Calculated properties

compound; case; method; remark; shortest Ga–N bond length [angstrom]; d_max(Ga–N) [angstrom]; distance from surface Ga to the bonded O atom of the adsorbate [angstrom]
GaN(10-10), with one F on each top Ga and one H on each top N; "surface Ga atom (bonded to 3 N, and to O of the adsorbate; 1.6 Å below the adsorbate-free surface's top heavy atom) beside reacted MoO2Cl2 (turned into Cl2FMoO2 (with F from the slab, on F and Ga)), adsorbed at an areal density of 1.01/nm²"; r2SCAN+rVV10; other products may be lower; 1.93; 1.94; 1.83